DFT results

| Formula | System | Functional | Remark | Result |
|---|---|---|---|---|
| low quartz SiO2(10-10) with 7.6 vicinal silanols per square nanometre | etch step (*O)SiF3 + HF(g) + HF(g) → *OH + HF(g) + SiF4(g) (HF breaking the last Si-O back bond, with a second HF as the proton's relay; once the site has reacted with 2 HF), in-plane cell area of 1.31 nm² | RPBE//r2SCAN+rVV10 | r2SCAN+rVV10 missed its lab check on barriers; a higher saddle may lie on the way; the saddle covers only a later part of the step; the saddle covers only part of the step | reverse barrier from the adsorbed products 2.08 eV |
| bare (111) facet of bixbyite-structured In2O3 | ligand transfer O* + COF2 → O-COF* + F*, which hands F to a top In atom (originally bonded to 5 O), cell area 1.78 nm² | r2SCAN+rVV10 | not checked against measurements; a barrierless path may exist; a higher saddle may lie on the way; the saddle covers only a later part of the step; the saddle covers only part of the step | energy barrier for the back reaction 0.01 eV |